crystal; space group; system; theory; lattice parameter along the a axis [Å]; cell length c [Å]; ρ [g cm⁻³]; mean NN distance [Å]
trigonal Sn₃Si₃C₄Ge₂; P3m1, no. 156; at p = 20 GPa; PBE; 3.173; 19.73; 6.115; 2.058